Computed values

Q: What does r2SCAN meta-GGA give for N substituting for P (site 2 of 2) in Hg2Ge2P3As [C2] (1 in 12)?
A: The cell parameter a is 12.24 Å, the length of lattice vector b is 5.729 Å, the unit-cell parameter c is 5.821 Å, the average distance from the impurity site to the 4 nearest atoms is 2.296 Å and the change in average atomic volume is -2.215 %.

Q: What does r2SCAN meta-GGA give for In substituting for Sn (next to 2 Ge, 1 Si and 1 Sn) in Sn3Ge4Si5 [Cm] (1 in 6)?
A: The cell parameter a is 21.43 Å, the length of lattice vector b is 4.019 Å, the unit-cell parameter c is 6.765 Å, the average distance from the impurity site to the 4 nearest atoms is 2.648 Å and the change in average atomic volume is -0.307 %.

Q: What does r2SCAN meta-GGA give for Ta substituting for Ti in TiAl2 [I41/amd] (1 in 8)?
A: The cell parameter a is 3.950 Å, the unit-cell parameter c is 24.19 Å, the average distance from the impurity site to the 12 nearest atoms is 2.830 Å and the change in average atomic volume is 0.144 %.

Q: What does r2SCAN meta-GGA give for InSc3Y2N6 [Pm, monoclinic]?
A: The cell parameter a is 4.686 Å, the length of lattice vector b is 4.688 Å and the unit-cell parameter c is 7.347 Å.